Simulation summary

1. Cd2MgS3 (P-3m1): r²SCAN minimum optical phonon frequency ω_min at the Γ point (imaginary modes negative) 77.86 cm^-1, average ε∞ 6.657, zero-frequency electronic refractive index (directional average) 2.580, optical anisotropy Δn (ne − no) -0.009
2. MoTiSi (Ima2): GGA-PBEsol minimum optical phonon frequency ω_min at the Γ point (imaginary modes negative) 134.9 cm^-1, EPC constant λ 0.264, conduction-electron mean free path at 300 K 5.173 nm
3. PtTa (Pmma), uniaxially strained by +2% along [001], zero transverse strain: EAM (force field) (remark: doubtful: it relaxed to a cell whose proportions differ from the given one's by over 8%) minimum optical phonon frequency ω_min at the Γ point (imaginary modes negative) -74.50 cm^-1
4. NaSbW2O8 (I-4): PET-OMAD-S (machine-learned potential) minimum optical phonon frequency ω_min at the Γ point (imaginary modes negative) -76.88 cm^-1
5. Zr6WPt (I4/mmm): r²SCAN minimum optical phonon frequency ω_min at the Γ point (imaginary modes negative) 98.38 cm^-1
6. Li3H3As2 (Pm): r²SCAN minimum optical phonon frequency ω_min at the Γ point (imaginary modes negative) -210.4 cm^-1, average ε∞ 4.397, zero-frequency electronic refractive index (directional average) 2.097
7. TaSi (Pnma), uniaxially strained by +1% along [001], zero transverse strain: GGA-PBEsol minimum optical phonon frequency ω_min at the Γ point (imaginary modes negative) 95.03 cm^-1
8. Sr2PdZn (R3m): HSE minimum optical phonon frequency ω_min at the Γ point (imaginary modes negative) 69.35 cm^-1